Crystal  Symmetry  Theory  Hyperbolic bandwidth [eV]  avg. Im ε_inter for λ from 800 to 2500 nm
tetragonal Mg2Pt5ZnSi2  P4/mbm  r²SCAN  0.00  34